Relaxed structures from a DFT study of Mn on Ga's site next to interstitial H in GaN (P63mc)

They can include metastable forms and reference structures, such as a clean host or a free molecule. Learned potentials proposed many of the starting structures, and made any amorphous part.

A periodic cell (Ga149HMnN150, charge +2, net moment 3 μB), relaxed in HSE06:
301
Lattice="15.9242 0 0 -7.9621 13.7908 0 0 0 15.534" pbc="T T T"
Ga 6.373 1.841 -0.001
Ga 9.549 1.841 -0.001
Ga 3.212 1.865 0.022
Ga 12.71 1.865 0.022
Ga -1.63 4.608 0.022
Ga 1.628 4.608 0.022
Ga 4.789 4.604 0.001
Ga 11.134 4.604 0.001
Ga -3.19 7.357 -0.001
Ga -0.001 7.359 0.003
Ga 3.188 7.357 -0.001
Ga -4.778 10.108 -0.001
Ga 4.776 10.108 -0.001
Ga 7.961 10.099 0.001
Ga -6.379 12.834 0.022
Ga 6.377 12.834 0.022
Ga -3.182 12.869 0.003
Ga 3.181 12.869 0.003
H -0.001 1.839 1.181
N 6.367 1.839 1.948
N 9.555 1.839 1.948
N 7.961 4.596 1.948
N -3.185 7.353 1.948
N 3.183 7.353 1.948
N 6.368 7.355 1.948
N 9.554 7.355 1.948
N -4.779 10.114 1.948
N -1.594 10.113 1.948
N 1.592 10.113 1.948
N 4.777 10.114 1.948
N -0.001 12.871 1.948
N 3.176 1.835 1.955
N 12.747 1.835 1.955
N -1.586 4.591 1.955
N 1.585 4.591 1.955
N 4.771 4.593 1.95
N 11.152 4.593 1.95
N -0.001 7.353 1.951
N 7.961 10.12 1.95
N -6.372 12.88 1.955
N -3.188 12.872 1.951
N 3.186 12.872 1.951
N 6.37 12.88 1.955
N -0.001 1.839 2.19
Ga 4.788 0.915 2.595
Ga 7.961 0.917 2.587
Ga 11.135 0.915 2.595
Ga 3.188 3.68 2.606
Ga 6.371 3.678 2.589
Ga 9.551 3.678 2.589
Ga 12.735 3.68 2.606
Ga -1.596 6.447 2.595
Ga 1.594 6.447 2.595
Ga 4.778 6.437 2.589
Ga 7.961 6.436 2.587
Ga 11.144 6.437 2.589
Ga -3.184 9.195 2.587
Ga -0.001 9.197 2.588
Ga 3.182 9.195 2.587
Ga 6.368 9.191 2.589
Ga 9.554 9.191 2.589
Ga -4.769 11.944 2.595
Ga 4.767 11.944 2.595
Ga 7.961 11.947 2.606
Ga -1.59 11.95 2.588
Ga 1.588 11.95 2.588
Ga 1.639 0.892 2.659
Ga 14.284 0.892 2.659
Ga -0.001 3.732 2.659
N 4.776 0.921 4.542
N 7.961 0.919 4.536
N 11.147 0.921 4.542
N 6.369 3.677 4.537
N 9.554 3.677 4.537
N -1.594 6.434 4.542
N 1.592 6.434 4.542
N 4.776 6.435 4.537
N 7.961 6.436 4.537
N 11.146 6.435 4.537
N -3.185 9.194 4.536
N -0.001 9.194 4.537
N 3.184 9.194 4.536
N 6.369 9.194 4.537
N 9.554 9.194 4.537
N -4.78 11.952 4.542
N -1.593 11.952 4.537
N 1.592 11.952 4.537
N 4.778 11.952 4.542
N 1.6 0.914 4.586
N 14.322 0.914 4.586
N -0.001 3.687 4.586
N 3.181 3.676 4.55
N 12.741 3.676 4.55
N 7.961 11.955 4.55
Ga -0.001 1.839 5.206
Ga 3.196 1.841 5.201
Ga 6.373 1.84 5.176
Ga 9.55 1.84 5.176
Ga 12.727 1.841 5.201
Ga -1.601 4.606 5.201
Ga 1.599 4.606 5.201
Ga 4.782 4.6 5.177
Ga 7.961 4.598 5.175
Ga 11.14 4.6 5.177
Ga -3.189 7.358 5.176
Ga -0.001 7.359 5.177
Ga 3.187 7.358 5.176
Ga 6.37 7.354 5.175
Ga 9.552 7.354 5.175
Ga -4.777 10.109 5.176
Ga -1.593 10.113 5.175
Ga 1.591 10.113 5.175
Ga 4.776 10.109 5.176
Ga 7.961 10.106 5.177
Ga -6.366 12.86 5.201
Ga -3.182 12.869 5.177
Ga -0.001 12.871 5.175
Ga 3.181 12.869 5.177
Ga 6.365 12.86 5.201
N 3.187 1.839 7.148
N 6.371 1.84 7.127
N 9.552 1.84 7.127
N 12.735 1.839 7.148
N -1.595 4.599 7.148
N 1.594 4.599 7.148
N 4.78 4.599 7.127
N 7.961 4.597 7.127
N 11.143 4.599 7.127
N -3.188 7.356 7.127
N -0.001 7.357 7.127
N 3.186 7.356 7.127
N 6.369 7.355 7.127
N 9.553 7.355 7.127
N -4.778 10.111 7.127
N -1.593 10.113 7.127
N 1.592 10.113 7.127
N 4.776 10.111 7.127
N 7.961 10.109 7.127
N -6.369 12.868 7.148
N -3.184 12.87 7.127
N -0.001 12.871 7.127
N 3.182 12.87 7.127
N 6.367 12.868 7.148
N -0.001 1.839 7.157
Ga 1.596 0.916 7.772
Ga 4.787 0.915 7.763
Ga 7.961 0.918 7.762
Ga 11.135 0.915 7.763
Ga 14.326 0.916 7.772
Ga -0.001 3.683 7.772
Ga 3.194 3.683 7.764
Ga 6.372 3.678 7.762
Ga 9.55 3.678 7.762
Ga 12.729 3.683 7.764
Ga -1.595 6.447 7.763
Ga 1.593 6.447 7.763
Ga 4.778 6.438 7.762
Ga 7.961 6.436 7.762
Ga 11.144 6.438 7.762
Ga -3.185 9.194 7.762
Ga -0.001 9.197 7.762
Ga 3.183 9.194 7.762
Ga 6.368 9.191 7.762
Ga 9.555 9.191 7.762
Ga -4.769 11.945 7.763
Ga 4.767 11.945 7.763
Ga 7.961 11.94 7.764
Ga -1.59 11.95 7.762
Ga 1.589 11.95 7.762
N 1.594 0.918 9.742
N 4.785 0.915 9.715
N 7.961 0.918 9.716
N 11.137 0.915 9.715
N 14.329 0.918 9.742
N -0.001 3.68 9.742
N 3.192 3.682 9.715
N 6.37 3.677 9.717
N 9.552 3.677 9.717
N 12.73 3.682 9.715
N -1.594 6.445 9.715
N 1.592 6.445 9.715
N 4.777 6.437 9.717
N 7.961 6.436 9.716
N 11.146 6.437 9.717
N -3.184 9.194 9.716
N -0.001 9.195 9.716
N 3.183 9.194 9.716
N 6.368 9.193 9.717
N 9.555 9.193 9.717
N -4.77 11.947 9.715
N 4.768 11.947 9.715
N 7.961 11.942 9.715
N -1.592 11.951 9.716
N 1.59 11.951 9.716
Ga -0.001 1.839 10.326
Ga 3.207 1.847 10.325
Ga 6.375 1.84 10.349
Ga 9.547 1.84 10.349
Ga 12.715 1.847 10.325
Ga -1.612 4.613 10.325
Ga 1.61 4.613 10.325
Ga 4.787 4.603 10.35
Ga 7.961 4.599 10.35
Ga 11.136 4.603 10.35
Ga -3.19 7.36 10.349
Ga -0.001 7.362 10.349
Ga 3.188 7.36 10.349
Ga 6.37 7.354 10.35
Ga 9.552 7.354 10.35
Ga -4.776 10.107 10.349
Ga -1.592 10.114 10.349
Ga 1.591 10.114 10.349
Ga 4.774 10.107 10.349
Ga 7.961 10.101 10.35
Ga -6.366 12.847 10.325
Ga 6.364 12.847 10.325
Ga -3.179 12.868 10.349
Ga -0.001 12.87 10.349
Ga 3.178 12.868 10.349
N 3.21 1.849 12.287
N 6.373 1.84 12.306
N 9.549 1.84 12.306
N 12.712 1.85 12.287
N -1.616 4.614 12.287
N 1.614 4.614 12.287
N 4.78 4.599 12.307
N 7.961 4.598 12.305
N 11.143 4.599 12.307
N -3.189 7.358 12.306
N -0.001 7.355 12.307
N 3.188 7.358 12.306
N 6.37 7.354 12.305
N 9.553 7.354 12.305
N -4.778 10.108 12.306
N -1.593 10.113 12.305
N 1.592 10.113 12.305
N 4.776 10.108 12.306
N 7.961 10.109 12.307
N -6.367 12.843 12.287
N 6.365 12.843 12.287
N -3.186 12.871 12.307
N -0.001 12.871 12.305
N 3.184 12.871 12.307
N -0.001 1.839 12.377
Ga 1.67 0.874 12.814
Ga 14.253 0.874 12.814
Ga -0.001 3.768 12.814
Ga 4.797 0.915 12.936
Ga 7.961 0.917 12.939
Ga 11.125 0.915 12.936
Ga 3.198 3.685 12.932
Ga 6.374 3.679 12.939
Ga 9.548 3.679 12.939
Ga 12.725 3.685 12.932
Ga 4.78 6.439 12.939
Ga 7.961 6.436 12.94
Ga 11.142 6.439 12.939
Ga -1.6 6.455 12.936
Ga 1.598 6.455 12.936
Ga -3.184 9.195 12.938
Ga -0.001 9.198 12.939
Ga 3.182 9.195 12.939
Ga 6.368 9.188 12.939
Ga 9.555 9.188 12.939
Ga -4.764 11.936 12.936
Ga -1.589 11.949 12.939
Ga 1.587 11.949 12.939
Ga 4.762 11.936 12.936
Ga 7.961 11.936 12.932
Mn -0.001 1.839 14.732
N 1.561 0.937 14.837
N 14.361 0.937 14.837
N -0.001 3.642 14.837
N 4.759 0.921 14.894
N 7.961 0.918 14.893
N 11.163 0.921 14.894
N 3.178 3.674 14.892
N 6.367 3.675 14.894
N 9.556 3.675 14.894
N 12.745 3.674 14.892
N -1.586 6.42 14.894
N 1.584 6.42 14.894
N 4.774 6.435 14.894
N 7.961 6.436 14.893
N 11.149 6.435 14.894
N -3.185 9.194 14.893
N -0.001 9.19 14.894
N 3.183 9.194 14.893
N 6.368 9.196 14.894
N 9.554 9.196 14.894
N -4.788 11.966 14.894
N -1.596 11.954 14.894
N 1.595 11.954 14.894
N 4.786 11.966 14.894
N 7.961 11.959 14.892
Ga 7.961 4.599 15.531
Ga 6.37 7.354 15.531
Ga 9.552 7.354 15.531
Ga -1.592 10.114 15.532
Ga 1.59 10.114 15.532
Ga -0.001 12.869 15.532

A periodic cell (Ga149HMnN150, charge +1, net moment 4 μB), relaxed in HSE06:
301
Lattice="15.9242 0 0 -7.9621 13.7908 0 0 0 15.534" pbc="T T T"
Ga 3.194 1.829 0.003
Ga 9.56 1.841 -0.001
Ga 12.753 1.86 0.007
Ga -1.627 4.638 0.005
Ga 1.588 4.609 0.003
Ga 11.135 4.602 0
Ga -3.196 7.366 0
Ga -4.774 10.098 0
Ga 4.782 10.117 -0.001
Ga 7.96 10.101 0
Ga -6.352 12.821 0.005
Ga 3.194 12.877 0.001
Ga 6.394 12.874 0.007
H -0.103 1.781 1.194
N 3.175 1.83 1.95
N 6.367 1.837 1.949
N 1.58 4.593 1.95
N 4.766 4.591 1.948
N 7.957 4.595 1.949
N 3.182 7.354 1.949
N 6.365 7.352 1.949
N 9.549 7.353 1.95
N -1.593 10.113 1.949
N 1.593 10.115 1.95
N 4.777 10.113 1.95
N 0.001 12.872 1.95
N 9.554 1.84 1.95
N 12.746 1.838 1.958
N -1.597 4.601 1.954
N 11.146 4.595 1.952
N -3.191 7.356 1.952
N -0.003 7.356 1.95
N -4.78 10.108 1.952
N 7.96 10.114 1.952
N -6.369 12.866 1.954
N -3.186 12.869 1.95
N 3.188 12.874 1.953
N 6.372 12.878 1.958
N -0.012 1.832 2.198
Ga 1.635 0.883 2.642
Ga 4.783 0.915 2.588
Ga 7.962 0.918 2.586
Ga 11.139 0.92 2.59
Ga -0.01 3.733 2.642
Ga 3.178 3.674 2.593
Ga 6.365 3.676 2.586
Ga 9.549 3.678 2.588
Ga 12.734 3.68 2.599
Ga -1.599 6.448 2.592
Ga 1.591 6.443 2.588
Ga 4.774 6.433 2.586
Ga 7.958 6.433 2.587
Ga 11.142 6.436 2.588
Ga -3.185 9.194 2.589
Ga 0 9.198 2.586
Ga 3.183 9.194 2.586
Ga 6.367 9.19 2.588
Ga 9.552 9.19 2.588
Ga -4.771 11.941 2.592
Ga 4.774 11.945 2.59
Ga 7.961 11.946 2.599
Ga -1.59 11.951 2.586
Ga 1.593 11.953 2.587
Ga 14.27 0.884 2.672
N 4.775 0.919 4.54
N 7.961 0.919 4.538
N 11.146 0.921 4.543
N 3.178 3.674 4.544
N 6.366 3.677 4.537
N 9.551 3.677 4.539
N -1.595 6.436 4.543
N 1.591 6.434 4.54
N 4.774 6.434 4.537
N 7.959 6.434 4.538
N 11.144 6.436 4.539
N -3.185 9.194 4.539
N 0 9.195 4.538
N 3.183 9.194 4.538
N 6.367 9.192 4.539
N 9.553 9.192 4.539
N -4.779 11.95 4.543
N -1.592 11.952 4.538
N 1.593 11.953 4.539
N 4.778 11.951 4.543
N 7.96 11.952 4.55
N 1.597 0.912 4.576
N 14.317 0.911 4.596
N -0.004 3.686 4.576
N 12.738 3.676 4.55
Ga -0.002 1.838 5.2
Ga 3.191 1.839 5.193
Ga 6.37 1.839 5.174
Ga 9.55 1.839 5.176
Ga 12.725 1.842 5.203
Ga -1.602 4.604 5.196
Ga 1.595 4.603 5.193
Ga 4.777 4.597 5.174
Ga 7.959 4.597 5.175
Ga 11.14 4.599 5.177
Ga -3.19 7.357 5.176
Ga -0.001 7.358 5.175
Ga 3.185 7.356 5.174
Ga 6.367 7.353 5.175
Ga 9.551 7.353 5.175
Ga -4.778 10.109 5.175
Ga -1.592 10.114 5.175
Ga 1.592 10.114 5.175
Ga 4.775 10.11 5.176
Ga 7.96 10.107 5.177
Ga -6.368 12.86 5.196
Ga -3.183 12.869 5.175
Ga 0 12.871 5.175
Ga 3.183 12.871 5.177
Ga 6.365 12.857 5.203
N 3.186 1.838 7.142
N 6.371 1.839 7.126
N 9.553 1.839 7.129
N -1.595 4.599 7.145
N 1.592 4.599 7.142
N 4.778 4.598 7.126
N 7.96 4.596 7.127
N 11.142 4.598 7.128
N -3.189 7.356 7.127
N -0.001 7.358 7.126
N 3.185 7.356 7.126
N 6.368 7.354 7.127
N 9.552 7.354 7.127
N -4.779 10.11 7.127
N -1.593 10.114 7.127
N 1.593 10.114 7.128
N 4.777 10.113 7.129
N 7.961 10.109 7.128
N -6.369 12.868 7.145
N -3.183 12.87 7.126
N 0.001 12.872 7.128
N 3.184 12.872 7.13
N 0 1.839 7.15
N 12.736 1.84 7.15
N 6.368 12.869 7.15
Ga 1.594 0.917 7.773
Ga 4.785 0.915 7.762
Ga 7.962 0.919 7.763
Ga 11.139 0.917 7.768
Ga 14.331 0.919 7.777
Ga -0.001 3.681 7.773
Ga 3.19 3.681 7.763
Ga 6.369 3.677 7.763
Ga 9.55 3.678 7.764
Ga 12.73 3.683 7.766
Ga -1.594 6.446 7.761
Ga 1.592 6.445 7.762
Ga 4.777 6.436 7.763
Ga 7.96 6.435 7.763
Ga 11.143 6.437 7.763
Ga -3.185 9.194 7.762
Ga 0 9.197 7.763
Ga 3.184 9.195 7.763
Ga 6.368 9.191 7.764
Ga 9.554 9.191 7.763
Ga -4.77 11.946 7.761
Ga 4.771 11.947 7.768
Ga 7.961 11.942 7.766
Ga -1.59 11.951 7.763
Ga 1.591 11.952 7.764
N 1.594 0.917 9.737
N 4.786 0.915 9.713
N 7.964 0.919 9.717
N 11.144 0.918 9.72
N 14.337 0.923 9.742
N -0.001 3.681 9.737
N 3.19 3.681 9.713
N 6.369 3.677 9.717
N 9.552 3.677 9.718
N 12.73 3.682 9.715
N -1.594 6.448 9.711
N 1.592 6.446 9.713
N 4.776 6.436 9.717
N 7.96 6.435 9.717
N 11.145 6.437 9.716
N -3.183 9.195 9.714
N 0.001 9.197 9.716
N 3.185 9.197 9.717
N 6.368 9.192 9.718
N 9.554 9.192 9.716
N -4.768 11.945 9.711
N 7.961 11.942 9.715
N -1.589 11.952 9.716
N 1.594 11.953 9.718
N 4.774 11.951 9.72
Ga 3.204 1.843 10.331
Ga 12.728 1.846 10.34
Ga -1.61 4.614 10.328
Ga 1.606 4.612 10.331
Ga -3.19 7.36 10.349
Ga -4.776 10.107 10.349
Ga -6.364 12.848 10.327
Ga 6.37 12.859 10.34
Ga 0.007 1.843 10.357
Ga 6.375 1.839 10.351
Ga 9.552 1.84 10.354
Ga 4.782 4.6 10.352
Ga 7.96 4.597 10.352
Ga 11.138 4.602 10.353
Ga -0.001 7.362 10.35
Ga 3.187 7.361 10.351
Ga 6.369 7.354 10.352
Ga 9.551 7.354 10.352
Ga -1.592 10.114 10.351
Ga 1.593 10.116 10.352
Ga 4.777 10.111 10.354
Ga 7.961 10.104 10.353
Ga -3.18 12.868 10.35
Ga 0.002 12.871 10.352
Ga 3.183 12.871 10.356
N 3.214 1.844 12.284
N 6.378 1.839 12.305
N 9.556 1.841 12.308
N 12.728 1.85 12.296
N -1.625 4.626 12.277
N 1.611 4.62 12.284
N 4.775 4.596 12.307
N 7.958 4.596 12.306
N 11.14 4.6 12.307
N -3.194 7.361 12.302
N -0.001 7.359 12.306
N 3.188 7.362 12.305
N 6.367 7.353 12.306
N 9.55 7.353 12.305
N -4.777 10.103 12.302
N -1.592 10.114 12.305
N 1.595 10.117 12.306
N 4.779 10.114 12.308
N 7.961 10.106 12.307
N -6.361 12.829 12.277
N -3.182 12.869 12.306
N 0.004 12.872 12.306
N 3.19 12.875 12.311
N 6.374 12.857 12.296
N 0.02 1.85 12.379
Ga 1.678 0.855 12.848
Ga -0.013 3.784 12.849
Ga 4.798 0.914 12.939
Ga 7.967 0.919 12.942
Ga 11.14 0.921 12.945
Ga 14.284 0.892 12.877
Ga 3.187 3.679 12.934
Ga 6.369 3.677 12.941
Ga 9.549 3.68 12.943
Ga 12.728 3.688 12.939
Ga 4.776 6.436 12.941
Ga 7.959 6.434 12.941
Ga 11.141 6.439 12.942
Ga -1.604 6.46 12.94
Ga 1.598 6.456 12.939
Ga -3.184 9.195 12.94
Ga 0.002 9.2 12.941
Ga 3.186 9.199 12.942
Ga 6.368 9.189 12.943
Ga 9.554 9.188 12.942
Ga -4.762 11.93 12.94
Ga 4.775 11.946 12.945
Ga 7.966 11.938 12.939
Ga -1.586 11.951 12.941
Ga 1.595 11.954 12.943
N 1.644 0.826 14.826
Mn 0.088 1.889 14.802
N -0.056 3.768 14.826
N 4.777 0.915 14.894
N 7.968 0.92 14.896
N 11.168 0.928 14.9
N 14.355 0.934 14.864
N 3.161 3.664 14.893
N 6.36 3.674 14.895
N 9.55 3.678 14.896
N 12.736 3.687 14.895
N 1.588 6.438 14.894
N 4.769 6.43 14.895
N 7.956 6.433 14.895
N 11.142 6.437 14.896
N -1.605 6.461 14.893
N -3.182 9.196 14.893
N 0.004 9.2 14.894
N 3.188 9.199 14.896
N 6.367 9.19 14.896
N 9.553 9.19 14.896
N -4.762 11.929 14.893
N 7.968 11.945 14.895
N -1.586 11.953 14.894
N 1.603 11.958 14.896
N 4.795 11.967 14.9
Ga 6.375 1.837 15.532
Ga 4.769 4.593 15.53
Ga 7.955 4.596 15.531
Ga -0.005 7.365 15.531
Ga 3.186 7.36 15.532
Ga 6.364 7.35 15.531
Ga 9.547 7.351 15.532
Ga -1.59 10.115 15.531
Ga 1.595 10.119 15.532
Ga -3.179 12.863 15.531
Ga 0.006 12.872 15.532

A periodic cell (Ga149HMnN150, net moment 5 μB), relaxed in HSE06:
301
Lattice="15.9242 0 0 -7.9621 13.7908 0 0 0 15.534" pbc="T T T"
Ga 6.379 1.841 -0.001
Ga 9.544 1.841 -0.001
Ga -3.192 7.362 -0.001
Ga 3.191 7.362 -0.001
Ga -4.775 10.104 -0.001
Ga 4.773 10.104 -0.001
H -0.001 1.839 1.2
N 3.186 1.837 1.955
N 6.372 1.841 1.954
N 9.55 1.841 1.953
N 12.737 1.837 1.955
N -1.593 4.599 1.955
N 1.592 4.599 1.955
N 4.775 4.596 1.952
N 7.961 4.598 1.951
N 11.148 4.596 1.952
N -3.189 7.357 1.954
N -0.001 7.355 1.951
N 3.188 7.357 1.954
N 6.37 7.354 1.951
N 9.553 7.354 1.951
N -4.778 10.109 1.954
N -1.594 10.113 1.951
N 1.592 10.113 1.951
N 4.777 10.109 1.954
N 7.961 10.115 1.952
N -6.368 12.87 1.955
N -3.186 12.871 1.951
N -0.001 12.872 1.951
N 3.184 12.871 1.951
N 6.367 12.87 1.955
N -0.001 1.839 2.21
Ga 1.646 0.888 2.641
Ga 4.785 0.919 2.587
Ga 7.961 0.919 2.588
Ga 11.138 0.919 2.587
Ga 14.276 0.888 2.641
Ga -0.001 3.74 2.642
Ga 3.184 3.677 2.59
Ga 6.37 3.679 2.586
Ga 9.553 3.679 2.586
Ga 12.739 3.677 2.59
Ga -1.597 6.442 2.587
Ga 1.596 6.442 2.587
Ga 4.778 6.435 2.586
Ga 7.961 6.436 2.587
Ga 11.145 6.435 2.586
Ga -3.185 9.194 2.588
Ga -0.001 9.194 2.585
Ga 3.184 9.194 2.588
Ga 6.37 9.192 2.586
Ga 9.553 9.192 2.586
Ga -4.774 11.945 2.587
Ga 4.773 11.945 2.587
Ga -1.592 11.951 2.585
Ga 1.591 11.951 2.585
Ga 7.961 11.952 2.59
N 4.778 0.92 4.542
N 7.961 0.918 4.541
N 11.145 0.92 4.542
N 3.183 3.677 4.546
N 6.37 3.678 4.54
N 9.553 3.678 4.54
N 12.74 3.677 4.546
N -1.594 6.437 4.542
N 1.593 6.437 4.542
N 4.777 6.436 4.54
N 7.961 6.436 4.54
N 11.146 6.436 4.54
N -3.185 9.194 4.541
N -0.001 9.194 4.538
N 3.183 9.194 4.541
N 6.369 9.193 4.54
N 9.554 9.193 4.54
N -4.777 11.95 4.542
N -1.592 11.951 4.538
N 1.591 11.951 4.538
N 4.776 11.95 4.542
N 7.961 11.953 4.546
N 1.603 0.913 4.579
N 14.32 0.913 4.579
N -0.001 3.69 4.579
Ga -0.001 1.839 5.191
Ga 3.194 1.841 5.193
Ga 6.371 1.839 5.175
Ga 9.552 1.839 5.175
Ga 12.729 1.841 5.193
Ga -1.6 4.604 5.193
Ga 1.598 4.604 5.193
Ga 4.779 4.598 5.175
Ga 7.961 4.597 5.176
Ga 11.144 4.598 5.175
Ga -3.187 7.357 5.175
Ga -0.001 7.357 5.174
Ga 3.186 7.357 5.175
Ga 6.37 7.355 5.176
Ga 9.553 7.355 5.176
Ga -4.777 10.111 5.175
Ga -1.592 10.113 5.175
Ga 1.591 10.113 5.175
Ga 4.776 10.111 5.175
Ga 7.961 10.11 5.175
Ga -6.367 12.862 5.193
Ga -3.184 12.87 5.174
Ga -0.001 12.87 5.175
Ga 3.182 12.87 5.174
Ga 6.366 12.862 5.193
N -0.001 1.839 7.142
N 3.187 1.839 7.142
N 6.371 1.84 7.127
N 9.552 1.84 7.127
N 12.736 1.839 7.142
N -1.595 4.599 7.142
N 1.593 4.599 7.142
N 4.78 4.599 7.127
N 7.961 4.597 7.128
N 11.143 4.599 7.127
N -3.187 7.356 7.127
N -0.001 7.357 7.126
N 3.186 7.356 7.127
N 6.37 7.355 7.128
N 9.553 7.355 7.128
N -4.778 10.111 7.127
N -1.593 10.113 7.128
N 1.591 10.113 7.128
N 4.777 10.111 7.127
N 7.961 10.109 7.127
N -6.369 12.869 7.142
N -3.183 12.87 7.126
N -0.001 12.871 7.128
N 3.182 12.87 7.126
N 6.368 12.869 7.142
Ga 1.592 0.919 7.774
Ga 4.783 0.916 7.764
Ga 7.961 0.919 7.763
Ga 11.14 0.916 7.764
Ga 14.331 0.919 7.775
Ga -0.001 3.677 7.774
Ga 3.191 3.681 7.765
Ga 6.37 3.678 7.764
Ga 9.553 3.678 7.764
Ga 12.732 3.681 7.765
Ga -1.594 6.442 7.764
Ga 1.592 6.442 7.764
Ga 4.778 6.436 7.764
Ga 7.961 6.436 7.765
Ga 11.145 6.436 7.764
Ga -3.185 9.194 7.764
Ga -0.001 9.195 7.765
Ga 3.184 9.194 7.764
Ga 6.369 9.192 7.764
Ga 9.554 9.192 7.764
Ga -4.772 11.948 7.764
Ga 4.771 11.948 7.764
Ga 7.961 11.944 7.765
Ga -1.592 11.951 7.765
Ga 1.591 11.951 7.765
N 1.59 0.92 9.733
N 4.784 0.915 9.713
N 7.961 0.918 9.715
N 11.139 0.915 9.713
N 14.332 0.92 9.733
N -0.001 3.676 9.733
N 3.191 3.682 9.711
N 6.37 3.678 9.717
N 9.553 3.678 9.717
N 12.731 3.682 9.711
N -1.593 6.444 9.713
N 1.592 6.444 9.713
N 4.777 6.436 9.717
N 7.961 6.436 9.717
N 11.146 6.436 9.717
N -3.185 9.194 9.715
N -0.001 9.195 9.717
N 3.183 9.194 9.715
N 6.369 9.193 9.717
N 9.554 9.193 9.717
N -4.771 11.948 9.713
N 4.77 11.948 9.713
N 7.961 11.944 9.711
N -1.592 11.951 9.717
N 1.591 11.951 9.717
Ga 3.198 1.844 10.337
Ga 12.725 1.844 10.338
Ga -1.604 4.606 10.337
Ga 1.603 4.606 10.337
Ga -6.368 12.857 10.338
Ga 6.367 12.857 10.338
Ga -0.001 1.839 10.378
Ga 6.372 1.839 10.353
Ga 9.551 1.839 10.353
Ga 4.781 4.599 10.355
Ga 7.961 4.597 10.354
Ga 11.142 4.599 10.355
Ga -3.187 7.357 10.353
Ga -0.001 7.358 10.355
Ga 3.186 7.357 10.353
Ga 6.369 7.355 10.354
Ga 9.553 7.355 10.354
Ga -4.777 10.11 10.353
Ga -1.593 10.113 10.354
Ga 1.592 10.113 10.354
Ga 4.775 10.11 10.353
Ga 7.961 10.108 10.355
Ga -3.183 12.87 10.355
Ga -0.001 12.871 10.354
Ga 3.182 12.87 10.355
N 3.214 1.849 12.281
N 6.376 1.841 12.304
N 9.547 1.841 12.304
N 12.709 1.849 12.281
N -1.617 4.618 12.281
N 1.616 4.618 12.281
N 4.781 4.599 12.307
N 7.961 4.598 12.306
N 11.142 4.599 12.307
N -3.191 7.359 12.304
N -0.001 7.356 12.308
N 3.19 7.359 12.304
N 6.37 7.354 12.306
N 9.553 7.354 12.306
N -4.777 10.106 12.304
N -1.593 10.113 12.306
N 1.592 10.113 12.306
N 4.776 10.106 12.304
N 7.961 10.108 12.307
N -6.364 12.84 12.281
N 6.363 12.84 12.281
N -3.185 12.871 12.308
N -0.001 12.871 12.306
N 3.184 12.871 12.308
N -0.001 1.839 12.371
Ga 1.671 0.874 12.893
Ga 4.792 0.92 12.947
Ga 7.961 0.919 12.944
Ga 11.131 0.92 12.947
Ga 14.252 0.874 12.893
Ga 3.188 3.68 12.941
Ga 6.371 3.678 12.944
Ga 9.552 3.678 12.944
Ga 12.735 3.68 12.941
Ga -0.001 3.769 12.893
Ga -1.601 6.448 12.947
Ga 1.6 6.448 12.947
Ga 4.779 6.437 12.944
Ga 7.961 6.436 12.942
Ga 11.144 6.437 12.944
Ga -3.186 9.194 12.944
Ga -0.001 9.195 12.944
Ga 3.184 9.194 12.944
Ga 6.369 9.191 12.944
Ga 9.554 9.191 12.944
Ga -4.771 11.938 12.947
Ga 4.769 11.938 12.947
Ga 7.961 11.947 12.941
Ga -1.592 11.951 12.944
Ga 1.59 11.951 12.944
N 1.73 0.839 14.832
N 14.193 0.839 14.832
Mn -0.001 1.839 14.829
N -0.001 3.837 14.832
N 4.805 0.919 14.897
N 7.961 0.918 14.896
N 11.118 0.919 14.897
N 3.184 3.677 14.895
N 6.371 3.68 14.897
N 9.552 3.68 14.897
N 12.739 3.677 14.895
N 4.779 6.436 14.897
N 7.961 6.436 14.895
N 11.143 6.436 14.897
N -1.608 6.46 14.897
N 1.606 6.46 14.897
N -3.185 9.194 14.896
N -0.001 9.197 14.896
N 3.183 9.194 14.896
N 6.37 9.191 14.897
N 9.553 9.191 14.897
N -4.764 11.927 14.897
N 4.762 11.927 14.897
N -1.59 11.95 14.896
N 1.589 11.95 14.896
N 7.961 11.952 14.895
Ga 3.2 1.83 15.526
Ga 12.723 1.83 15.526
Ga -1.594 4.614 15.526
Ga 1.592 4.614 15.526
Ga 4.776 4.596 15.53
Ga 7.961 4.599 15.532
Ga 11.147 4.596 15.53
Ga -0.001 7.356 15.528
Ga 6.371 7.354 15.532
Ga 9.552 7.354 15.532
Ga -1.593 10.113 15.53
Ga 1.592 10.113 15.53
Ga 7.961 10.114 15.53
Ga -6.355 12.862 15.526
Ga -3.184 12.87 15.528
Ga -0.001 12.871 15.53
Ga 3.183 12.87 15.528
Ga 6.354 12.862 15.526
